First-principles data

Within PBE, the NiZnAs2Te2(100) surface (space group No. 31) (6.5 Å thick film) is found to have a surface energy of 0.31 J/m2.
Within r²SCAN+D3(BJ)-ATM, the ScTe2Sb3Se(11-20) surface (space group No. 160) (6.2 Å thick film) (remark: doubtful: it includes the strain energy of another functional's geometry) is found to have a surface energy of 0.25 J/m2.
Within EAM (force field), the AlCu(001) surface (space group No. 59) (15.5 Å thick film) is found to have a surface energy of 1.19 J/m2.
the vacancy-ordered double perovskite Cs2SnBr6(111) surface (space group No. 225) (18.7 Å thick film) was studied in vdW-DF-cx (remark: doubtful: it includes the strain energy of another functional's geometry), where its surface energy equals 0.20 J/m2.
Within PET-OMat-S (machine-learned potential), the In3PAs2(11-20) surface (space group No. 156) (6.4 Å thick film) is found to have a surface energy of 0.51 J/m2.
Within PBEsol, the M'-YTaO4(010) surface (16.6 Å thick film) (remark: doubtful: it includes the strain energy of another functional's geometry) is found to have a surface energy of 0.84 J/m2.
Within PBE+D3, the NaCl-type AgCl(001) surface (10.9 Å thick film) (remark: doubtful: it includes the strain energy of another functional's geometry) is found to have a surface energy of 0.36 J/m2.
Within EAM (force field), the hcp Fe(10-10) surface (17.0 Å thick film) is found to have a surface energy of 1.53 J/m2. In the lab, Fe (δ, Im-3m) shows a mean surface energy of 2.08 J/m² (at the melting point).
Within PBEsol, the InGaAlSb3(100) surface (space group No. 44) (4.4 Å thick film) is found to have a surface energy of 0.45 J/m2.
Within optB88-vdW, the Nb(111) surface (space group No. 229) (5.7 Å thick film) (remark: doubtful: it includes the strain energy of another functional's geometry) is found to have a surface energy of 2.48 J/m2. As measured, Nb (Im-3m) has a mean surface energy of 2.1 J/m² (high temperature, near melting point).
Within PBE, the In6Al(100) surface (space group No. 12) (5.8 Å thick film) is found to have a surface energy of 0.33 J/m2.
the rutile-type WO2(100) surface (12.5 Å thick film) was studied in PBE, where its surface energy equals 1.46 J/m2.
the C49 TiSi2(001) surface (7.2 Å thick film) was studied in BLYP (remark: doubtful: it includes the strain energy of another functional's geometry), where its surface energy equals 1.05 J/m2.
the La3LuO6(11-20) surface (space group No. 156) (7.7 Å thick film) was studied in MACE-MPA-0 (machine-learned potential), where its surface energy equals 0.94 J/m2.
Within MEAM (force field), the (001) surface of rock-salt NbC (space group Fm-3m) (17.8 Å film) is found to have a surface energy of 2.46 J/m2. Experiment gives NbC (Fm-3m) a mean surface energy of 2.35 J/m².
A (001)-oriented surface of maslovite (PtBiTe) (13.5 Å thick film) was studied in PBE, where its surface energy equals 0.38 J/m2.
the CuTlSe2(110) surface (space group No. 122) (8.3 Å thick film) was studied in PBE (remark: doubtful: it includes the strain energy of another functional's geometry), where its surface energy equals 0.35 J/m2.
Within PBE+D3, the AgAuCuSn(11-20) surface (space group No. 156) (4.2 Å thick film) (remark: doubtful: it includes the strain energy of another functional's geometry) is found to have a surface energy of 1.11 J/m2.
Within PET-OMAD-S+D3(BJ) (machine-learned potential), the zinc-blende AlN(110) surface (6.2 Å thick film) is found to have a surface energy of 2.82 J/m2.
Within PBE+D4, the hexagonal CsMgCl3(11-20) surface (space group No. 194) (14.9 Å thick film) (remark: doubtful: it includes the strain energy of another functional's geometry) is found to have a surface energy of 0.22 J/m2.
The (100) surface of Sc3AlN4 (space group I4/mmm) (8.8 Å film) was studied in PET-OMat-S (machine-learned potential), where its surface energy equals 1.04 J/m2.
the gamma-CuI(110) surface (space group No. 216) (18.9 Å thick film) was studied in optB86b-vdW+U (remark: doubtful: it includes the strain energy of another functional's geometry), where its surface energy equals 0.28 J/m2.
Within PBEsol, the Ru2Cu3Al5(100) surface (space group No. 12) (12.1 Å thick film) is found to have a surface energy of 2.31 J/m2.
the gamma-CuBr(110) surface (6.1 Å thick film) was studied in LDA, where its surface energy equals 0.18 J/m2.
the InAlN2(11-20) surface (space group No. 156) (4.9 Å thick film) was studied in PBEsol+D3 (remark: doubtful: it includes the strain energy of another functional's geometry), where its surface energy equals 1.99 J/m2.
Within MEAM (force field), the (110) surface of MoSi2-type FeAl2 (space group I4/mmm) (6.3 Å film) is found to have a surface energy of 1.05 J/m2.
The (11-20) surface of MgZn2S3 (space group P3m1) (5.8 Å film) was studied in SevenNet-l3i5 (machine-learned potential), where its surface energy equals 0.52 J/m2.
The (100) surface of Co2GeSi (space group P21) (9.1 Å film) was studied in PBEsol (remark: doubtful: it includes the strain energy of another functional's geometry), where its surface energy equals 1.79 J/m2.
The (11-20) surface of Sn3C2Ge (space group P3m1) (7.6 Å film) was studied in PBE, where its surface energy equals 0.72 J/m2.
Within PW91, the (100) surface of BaSrRuO4 (space group I4mm) (3.9 Å film) (remark: doubtful: it includes the strain energy of another functional's geometry) is found to have a surface energy of 0.79 J/m2.
Within PBEsol+D3(BJ), the (11-20) surface of AlBN2 (space group P3m1) (5.7 Å film) (remark: doubtful: it includes the strain energy of another functional's geometry) is found to have a surface energy of 1.30 J/m2.
Within rVV10, the L10 NiFe(110) surface (10.5 Å thick film) (remark: doubtful: it includes the strain energy of another functional's geometry) is found to have a surface energy of 2.59 J/m2.